Computed values

| Crystal | Symmetry | System | Theory | Remark | Result |
|---|---|---|---|---|---|
| MoWTa2Se8 | Imm2, orthorhombic | - | r²SCAN+rVV10 | - | mean density of states in a window of roughly ±0.4 eV centred on EF 0.360 states/eV per atom |
| Zr2Hf5C7 | I4/mmm, tetragonal | - | PBEsol | - | mean density of states in a window of roughly ±0.4 eV centred on EF 0.151 states/eV per atom |
| CaZrRh2In10 | Pmmm | -1.2% uniaxial strain along [001] | PBE | - | mean density of states in a window of roughly ±0.4 eV centred on EF 0.414 states/eV per atom; strain energy Es 0.976 meV/atom; applied uniaxial stress (σ > 0 for tension) -1.067 GPa |
| Ni5Ru3Ge2Si2 | P3m1, trigonal | +1.6% biaxial strain in the (0001) plane, other dimensions held | PBEsol | - | mean density of states in a window of roughly ±0.4 eV centred on EF 0.651 states/eV per atom; strain energy Es 10.40 meV/atom; average in-plane stress (tensile positive) 8.430 GPa |
| orthorhombic dinickel germanide | - | -1% biaxial strain in the (100) plane | PBE | - | mean density of states in a window of roughly ±0.4 eV centred on EF 0.472 states/eV per atom; strain energy Es 1.407 meV/atom; average in-plane stress (tensile positive) -2.024 GPa |
| Sn6Cu2Ag3Co | P-3m1, trigonal | +3% uniaxial strain along [11-20] | PBEsol | - | mean density of states in a window of roughly ±0.4 eV centred on EF 0.465 states/eV per atom; strain energy Es 2.847 meV/atom; applied uniaxial stress (σ > 0 for tension) 1.689 GPa |
| ReMo2WS8 | Pmm2, orthorhombic | +2.4% uniaxial strain along [010], other dimensions held | rev-vdW-DF2 | - | mean density of states in a window of roughly ±0.4 eV centred on EF 0.236 states/eV per atom; strain energy Es 1.127 meV/atom; applied uniaxial stress (σ > 0 for tension) 0.976 GPa |
| Ga2B4N3P3 | Cm | - | r2SCAN | - | mean density of states in a window of roughly ±0.4 eV centred on EF 0.071 states/eV per atom |
| Al8BC5 | R-3m | +0.8% uniaxial strain along [0001] | vdW-DF-C09 | doubtful | mean density of states in a window of roughly ±0.4 eV centred on EF 0.158 states/eV per atom |
| Cr4Ti4CN7 | Amm2, orthorhombic | - | PBEsol | - | mean density of states in a window of roughly ±0.4 eV centred on EF 0.462 states/eV per atom; electron spin polarization in an energy window around EF 17.51 % |
| In4Al2N5P | Cm | +2.4% biaxial strain in the (001) plane | PBEsol | - | mean density of states in a window of roughly ±0.4 eV centred on EF 0.058 states/eV per atom; strain energy Es 12.47 meV/atom; average in-plane stress (tensile positive) 5.510 GPa |
| Co3NiSi8 | I4/mmm | +0.75% biaxial strain in the (001) plane | PBEsol | - | mean density of states in a window of roughly ±0.4 eV centred on EF 0.264 states/eV per atom; strain energy Es 0.902 meV/atom; average in-plane stress (tensile positive) 1.681 GPa |